Simulation summary

At the optB88-vdW level, the Pb_{Al} defect in orthorhombic Ga5AlSb6 (space group #25) (site fraction 1/4) (remark: doubtful: it includes the strain energy of another functional's geometry) shows an energy of substitution of 1.10 eV.
According to LDA, the Tl_{Rb} defect in cubic Rb2LiInF6 (space group #225) (site fraction 1/8) (remark: doubtful: it includes the strain energy of another functional's geometry) has an energy of substitution of 2.55 eV.